Simulation summary

| crystal | symmetry | case | functional | G-modulus [GPa] | Young's modulus [GPa] |
|---|---|---|---|---|---|
| Zr2Se3S3 | Pm | - | r2SCAN+rVV10 | 20 | 52 |
| GaAl2P3O12 | C2 | - | DFT-r2SCAN | 32 | 74 |
| Al3ScN4 | Cm | - | DFT-r2SCAN | 90 | 233 |
| Mn23C6 | Fm-3m | - | DFT-r2SCAN | 107 | 262 |
| Pd4Sr3As4 | Immm | - | r2SCAN+rVV10 | 33 | 88 |
| SrPb3Hf3TeO13 | R3m | no spin | DFT-r2SCAN | 72.9 | 181 |
| FeCuPb2Ba2O6 | Pnc2 | - | r2SCAN+U | 29 | 77 |
| β-Mn2V2O7 | C2/m | - | r2SCAN+U | 34 | 92 |
| Co2TaB | P21/c | - | DFT-r2SCAN | 166 | 412 |
| Mn8Ba8O21 | Pm | - | DFT-r2SCAN | 66 | 163 |
| BiSn2Ba2 | Cmmm | - | DFT-r2SCAN | 15 | 40 |
| scheelite-type potassium periodate | - | - | DFT-r2SCAN | 14 | 36 |